First-principles data

[LDA] Hf2TiS4Se2 [P3m1] (remark: doubtful: the gap is so narrow that the bands may be crossed or inverted): theoretical direct band gap = 0.026 eV
[r2SCAN] ordered SrTe0.25Se0.75 [P4/mmm, No. 123]: theoretical direct band gap = 2.366 eV
[HSE06@PBE] ordered WSe1.25Te0.75 [Cm, No. 8], +1.2% [010] uniaxial strain: theoretical direct band gap = 1.487 eV
[HSE06] In2Al6As7Sb [P3m1]: theoretical direct band gap = 0.277 eV
[B3PW91] Mg2 P2 Sr1 [I4/mmm, No. 139], at the lattice parameters of BaMg2P2: theoretical direct band gap = 2.498 eV
[HSE06] Ag1 Cu1 F2 Pb2 S2 [P-4m2, No. 115]: theoretical direct band gap = 2.627 eV, directionally averaged hole effective mass (harmonic mean) = 0.791 m_0
[r2SCANh] Hg1 Mg2 Se4 Zn1 [R3m, No. 160], at the lattice parameters of Mg2HgZnS4: theoretical direct band gap = 2.003 eV
[SCAN0] Ag1 Cu1 Hg1 Se4 Si1 [I-4, No. 82]: theoretical direct band gap = 1.622 eV, median photon energy of the optical transitions = 5.569 eV
[PBE0] orthorhombic strontium zirconate [Pnma, No. 62], +2% equibiaxial strain in (100): theoretical direct band gap = 5.918 eV
[GW (G₀W₀@r2SCAN)] Cd5 S1 Se5 Zn1 [P3m1, No. 156], -3% (0001) biaxial strain, out-of-plane dimension fixed: theoretical direct band gap = 1.626 eV
[HISS] C3 S8 [P-1, No. 2], external pressure of 3 GPa: theoretical direct band gap = 2.798 eV
[HSE06] pre-perovskite lead titanate: theoretical direct band gap = 3.480 eV